Simulation summary

crystal & symmetry & theory & result \\
\hline
Hf2NiSi3 & Fmmm & DFT-r2SCAN & absorption cross section per unit volume of a small sphere in water from 400 to 700 nm 10 μm²/μm³; absorption cross section per unit volume of a small sphere in water from 700 to 1350 nm 4.9 μm²/μm³ \\
trigonal CsLiZrBr$_6$ & P-31c & r2SCAN+rVV10 & electron effective mass m$_n$* (density of states) 9.4 m₀; 300 K effective density of conduction-band states N$_C$ 7.2e+20 cm^-3; E$_{CB2}$ − E$_{CB1}$ 0.00 eV; hole effective mass 6.1 m₀; hole density-of-states effective mass 14 m₀; hole effective density of states (Nv) at room temperature 1.3e+21 cm^-3 \\
triclinic Ac$_2$AgOsO$_8$ & P-1 & DFT-r2SCAN & ρ × λ (worst axis) 183 ×10⁻¹⁶ Ω m² \\
triclinic C$_8$H$_{11}$NO$_3$S$_2$ & P-1 & r2SCAN+rVV10 shifted to the HSE06 gap & long-wavelength limit of the optical refractive index n$_∞$ 1.78; clamped-ion dielectric permittivity ε(∞) 3.18; optical constant n at 589 nm 1.84; zero-frequency electronic birefringence Δn(0) 0.340; birefringence at 589 nm 0.422; Abbe value 17 \\
Ta3Nb4Co6 & R-3m & DFT-r2SCAN & V/N 14.3 A^3/atom \\
cubic Tb$_3$Co$_4$Sn$_{13}$ & Pm-3n & DFT-r2SCAN & N(E$_F$) 0.35 per eV per atom \\
triclinic EuCdP$_2$O$_7$ & P-1 & DFT-r2SCAN & 3p-projected electron count per P site in the occupied bands 1.0; occupied P 3p band centre relative to E$_F$ -9.29 eV; 2p-projected electron count per O site in the occupied bands 4.8; occupied O 2p band centre relative to E$_F$ -7.15 eV \\
Ta2TeS3 & Imm2 & r2SCAN+rVV10 & N(E$_F$) 0.62 per eV per atom \\
orthorhombic Ba$_2$Ni$_3$As$_4$ & Fmmm & DFT-r2SCAN & energy width ΔE of the hyperbolic window 0.41 eV; average interband ε₂ between 800 and 2500 nm 3.8 \\
rhombohedral SrPtSi$_2$ & R-3m & DFT-r2SCAN & minimum Pt–Si interatomic distance 2.48 Å; minimum Sr–Si interatomic distance 3.17 Å \\
monoclinic Pt$_2$AuBi$_8$ & C2/m & r2SCAN+rVV10 & ρ × λ (worst axis) 21.3 ×10⁻¹⁶ Ω m² \\
cubic La$_3$YO & Pm-3m & r2SCAN+rVV10 & 2p-projected electron count per O site in the occupied bands 4.7; occupied O 2p band centre relative to E$_F$ -4.74 eV \\